| Formula | Space group | System | Theory | Remark | Result |
|---|---|---|---|---|---|
| tetragonal TiBaN₂ | P4/nmm | - | DFT-PBEsol | - | bulk elastic modulus 114 GPa |
| monoclinic ScSBr | C2/m | - | BEEF-vdW | - | lowest zone-centre optic mode frequency (negative when imaginary) 33.49 cm⁻¹ |
| rhombohedral CIN | R3m | under 2 GPa pressure | HSE12 | - | calculated minimum direct energy gap 5.987 eV |
| PtPd2Al | P4/mmm | on the lattice of PtPd2In | rev-vdW-DF2 | without LO-TO splitting | top zone-centre optical mode 176 cm⁻¹ |